First-principles data

| formula | symmetry | system | method | remark | formation energy [eV] |
|---|---|---|---|---|---|
| trigonal Ag₂RhBr₆ (silver rhodium bromide) | P3̄1m | neutral V_Br, 27-atom supercell, elemental reference states | HSE06+D3(BJ) | doubtful: it includes the strain energy of another functional's geometry | 1.12 |